R3m-structured InGaZnO4 with 4.9×10²⁰ Ti atoms per cubic centimeter in place of 4% of its In atoms (Ga and Zn ordered into separate layers, periodic impurities in the neutral charge state, lattice vectors from r2SCAN before doping, SOC off) was studied in LAK on r2SCAN geometries (remark: the same calculation in HSE06 missed its lab check), where its optical effective mass along c (undoped host with as many electrons in rigid bands) equals 0.361 m_e and its optical effective mass perpendicular to c (undoped host with as many electrons in rigid bands) equals 0.358 m_e. heavily doped InGaZnO4 (R3m) in which 1.4×10²¹ antimony atoms per cm³ replace 11.1% of the zinc atoms (gallium and zinc occupying different crystal layers, neutral dopant superlattice, r2SCAN cell parameters of the undoped host, site symmetry m (C_s), SOC excluded) was studied in TASK on r2SCAN geometries (remark: the same calculation in HSE06 missed its lab check; another form is close in energy, and other methods may prefer it), where its optical effective mass along c (undoped host with as many electrons in rigid bands) equals 0.557 m_e and its optical effective mass perpendicular to c (undoped host with as many electrons in rigid bands) equals 0.444 m_e. the P-4m2 phase of GaAlAs2 in which zinc substitutes for 12.5% of the aluminum atoms (1.4×10²¹ dopants per cm³) (ordered alloy, periodically repeated neutral dopants, lattice constants fixed at the undoped r2SCAN values, no SOC) was studied in TASK on r2SCAN geometries (remark: the same calculation in HSE06 missed its lab check), where its optical effective mass along c (undoped host with as many holes in rigid bands) equals 0.503 m_e and its optical effective mass perpendicular to c (undoped host with as many holes in rigid bands) equals 0.503 m_e.